DFT results

crystal; case; theory; remark; vertical transition energy for radiative hole capture, initial charge state -2 [eV]; vertical valence-band-to-defect transition energy, initial charge -1 [eV]
baddeleyite-type HfO₂; Cu_{Hf} center, net spin 2 μB at charge -1 and 1 μB at charge -2, in a metastable form at charge -2; hybrid DFT (HSE06); "the spin is unsure; the host also self-traps holes; such energies were too low in their lab check"; 0.80; 2.69